formula  case  method  remark  C 1s core-level binding energy (CLBE, from the surface's pre-adsorption vacuum level, aligned to one measured peak) [eV]
non-crystalline Ta2O5 carrying 4.7 OH per nm² of surface  C atom (in C6H18N3Ta; bonded to 3 H and N; one of 6 alike) of the adsorbed product of the step O-H* + O-Ta(NMe2)4* → (O)2Ta(NMe2)3* + HNMe2 (earlier: Ta(NMe2)5 binds at O-H and loses NMe2 as HNMe2), coverage 0.79 per nm²  r2SCAN ΔSCF on r2SCAN+rVV10 geometries  its lab check passed, but had no case like this; one small patch, and a learned potential made the glass; the surface is metastable, as it has a lower form; the product may have lower forms  290.61
hydroxylated α-Al2O3(0001), with 15.3 bridging OH per nm²  C atom (in C12H29N3Ta; bonded to N and 3 C) of the adsorbed product of the step O-H* + Ta(NtBu)(NEt2)3 → O-Ta(NtBu)(NEt2)2* + HNEt2, coverage 0.73 per nm²  HSE06 ΔSCF on r2SCAN+rVV10 geometries  its lab check passed, but had no case like this; the product may have lower forms  289.81